Computed values

| crystal | case | method | remark | result |
|---|---|---|---|---|
| (0001) surface of β-Si3N4 covered with NH2 (6.0 nm⁻²) and NH (6.0 nm⁻²) | reaction N-H* + ZrCp(NMe2)3 → N-Zr(NMe2)3* + CpH (first ligand exchange), 1.50 nm² supercell | r2SCAN+rVV10 | - | highest occupied level of the slab (before the step, relative to vacuum) -4.24 eV; lowest unoccupied level of the slab (before the step, relative to vacuum) -0.54 eV; highest occupied level of the slab (after the step, with any gaseous product gone, relative to vacuum) -4.35 eV; lowest unoccupied level of the slab (after the step, with any gaseous product gone, relative to vacuum) -0.74 eV |
| amorphous-phase Al2O3 with a clean, unfunctionalized surface | etch step SF4(g) → F (on 1 Al) + SF3 (on 1 O) (SF4 breaking its S-F bond), 1.11 nm² surface cell | r2SCAN+rVV10 | one patch of a glass that a learned potential made | highest occupied level of the slab (before the step, relative to vacuum) -7.20 eV; lowest unoccupied level of the slab (before the step, relative to vacuum) -2.90 eV; change in the cell's outward dipole (with the products adsorbed, from the surface before the step) -0.11 e Å |